HSE06 hybrid DFT predicts that InAl6Sb3As4 (C2/m) (under 4 GPa) has a calculated band gap of 0.0 eV.
DD-r²SCANH gives Sc2GaAlN4 (C2/m) (under 2 GPa) a calculated band gap of 2.3 eV.
HSE06 hybrid DFT gives KRbTiF4Cl2 (Cm) a calculated band gap of 4.9 eV.
Measurements on CaAu5 (AuBe5 type, F-43m) find a band gap of 0 eV (a metal, no gap). HSE06 hybrid DFT predicts that CaAu5 (P6/mmm) has a calculated band gap of 0.0 eV.